Simulation summary

PBE gives MgPt3N3F3 [Pm] a mean nearest-neighbor distance dNN(Pt) of 1.903 angstrom.